| Crystal | Symmetry | Theory | Result |
|---|---|---|---|
| LiRuO3 | C2/m | MACE-MPA-0 (machine-learned potential) | Hill-averaged shear modulus GH 31.98 GPa; E_Hill 83.14 GPa; Voigt-Reuss-Hill Poisson ratio ν_VRH 0.300 |
| Ba₂Mg₆In | C2/m, monoclinic | PET-OMat-S (machine-learned potential) | Hill-averaged shear modulus GH 10.99 GPa; E_Hill 28.86 GPa; Voigt-Reuss-Hill Poisson ratio ν_VRH 0.313; polycrystalline P-wave velocity 3.527 km/s; shear sound speed (polycrystalline) 1.841 km/s; elastic Debye temperature θD 196.4 K |
| AgAu₃Hg₄SeS₃ | P1, triclinic | PET-MAD-S 1.6 (machine-learned potential) | Hill-averaged shear modulus GH 5.50 GPa; E_Hill 15.51 GPa; ω_max(Γ) of the simulation cell 334.2 cm^-1; alloy formation enthalpy from the P-1 parent compounds AgAu₃Hg₄S₄ and AgAu₃Hg₄Se₄ 1.407 meV atom⁻¹; Voigt-Reuss-Hill Poisson ratio ν_VRH 0.411; polycrystalline P-wave velocity 1.994 km/s |
| Ga₃BNP₃ | Cm, monoclinic | MACE-MPA-0 (machine-learned potential) | Hill-averaged shear modulus GH 39.78 GPa; E_Hill 102.2 GPa; Voigt-Reuss-Hill Poisson ratio ν_VRH 0.284; hardness (Vickers, empirical estimate) 6.007 GPa; polycrystalline P-wave velocity 5.566 km/s; shear sound speed (polycrystalline) 3.056 km/s |
| Ir2SnPb7 | Cm | PET-MAD-S 1.6 (machine-learned potential) | Hill-averaged shear modulus GH 20.38 GPa; E_Hill 53.37 GPa; ω_max(Γ) of the simulation cell 145.6 cm^-1; alloy formation enthalpy from the P4/nbm parent compounds IrSn₄ and IrPb₄ 4.447 meV atom⁻¹; Voigt-Reuss-Hill Poisson ratio ν_VRH 0.309; polycrystalline P-wave velocity 2.460 km/s |
| ordered TiTa₁.₅Nb₀.₅Mn₃ | I4mm, tetragonal | MACE-MPA-0 (machine-learned potential) | Hill-averaged shear modulus GH 96.68 GPa; E_Hill 255.2 GPa; ω_max(Γ) of the simulation cell 285.6 cm^-1; alloy formation enthalpy from the P4/mmm parent compounds TiNb₂Mn₃ and TiTa₂Mn₃ -1.335 meV atom⁻¹; Voigt-Reuss-Hill Poisson ratio ν_VRH 0.320; polycrystalline P-wave velocity 5.901 km/s |
| Ti4Nb3Pt2 | P-3m1 | PET-OMat-S (machine-learned potential) | Hill-averaged shear modulus GH 67.82 GPa; E_Hill 179.1 GPa; elastic modulus C11 254.3 GPa; elastic modulus C12 130.0 GPa; elastic modulus C13 120.2 GPa; elastic modulus C33 244.6 GPa |
| Cr₅Ir | P4/mmm, tetragonal | SevenNet-l3i5 (machine-learned potential) | Hill-averaged shear modulus GH 44.97 GPa; E_Hill 125.3 GPa; elastic modulus C11 239.4 GPa; elastic modulus C12 158.4 GPa; elastic modulus C13 181.9 GPa; elastic modulus C33 237.2 GPa |
| YAg₂Al₂ | P4/nmm, tetragonal | PET-OMAD-S (machine-learned potential) | Hill-averaged shear modulus GH 28.74 GPa; E_Hill 77.77 GPa; elastic modulus C11 104.6 GPa; elastic modulus C12 71.63 GPa; elastic modulus C13 82.63 GPa; elastic modulus C33 115.1 GPa |
| Nb₂V₂N₅ | Cm, monoclinic | PET-MAD-S 1.6 (machine-learned potential) | Hill-averaged shear modulus GH 135.0 GPa; E_Hill 337.3 GPa; ω_max(Γ) of the simulation cell 694.9 cm^-1; alloy formation enthalpy from the I4/m parent compounds Nb₄N₅ and V₄N₅ 25.76 meV atom⁻¹; Voigt-Reuss-Hill Poisson ratio ν_VRH 0.249; polycrystalline P-wave velocity 7.946 km/s |
| NiCu₆Ru₂ | Immm, orthorhombic | PET-OMat-S (machine-learned potential) | Hill-averaged shear modulus GH 52.92 GPa; E_Hill 143.8 GPa; ω_max(Γ) of the simulation cell 233.8 cm^-1; alloy formation enthalpy from the I4/mmm parent compounds NiCu₈ and NiRu₈ 205.7 meV atom⁻¹; Voigt-Reuss-Hill Poisson ratio ν_VRH 0.358; polycrystalline P-wave velocity 4.988 km/s |
| Sr2PtIn6 | P-3m1 | PET-OMat-S (machine-learned potential) | Hill-averaged shear modulus GH 13.56 GPa; E_Hill 36.92 GPa; elastic modulus C11 66.25 GPa; elastic modulus C12 25.01 GPa; elastic modulus C13 40.24 GPa; elastic modulus C33 56.06 GPa |